{"compound": "tetragonal BeSnP2", "space_group": "I-42d", "method": "the study of doping limits (r2SCAN, against HSE06's band edges)", "n-type doping limit below the conduction band minimum [eV]": -0.02, "p-type Fermi level limit above E_v [eV]": -0.07}
{"compound": "orthorhombic BaTe2O6", "space_group": "Cmcm", "method": "the study of doping limits (r2SCAN, against HSE06's band edges)", "n-type doping limit below the conduction band minimum [eV]": 0.71, "p-type Fermi level limit above E_v [eV]": 1.01}
{"compound": "cubic ordered Mg0.75Zn0.25O", "space_group": "Pm-3m", "method": "the study of doping limits (r2SCAN, against HSE06's band edges)", "n-type doping limit below the conduction band minimum [eV]": 0.81, "p-type Fermi level limit above E_v [eV]": -0.25}
{"compound": "orthorhombic CsSmCdTe3", "space_group": "Cmcm", "method": "the study of doping limits (r2SCAN+rVV10, against HSE06's band edges)", "n-type doping limit below the conduction band minimum [eV]": 0.29, "p-type Fermi level limit above E_v [eV]": -0.08, "higher of the two doping limits, each measured into the gap from its band edge [eV]": 0.29}